At the r2SCAN meta-GGA level, Hf6C3N4 (space group R3) shows a modulus of rigidity (G) of 155 GPa and a Young modulus of 374 GPa.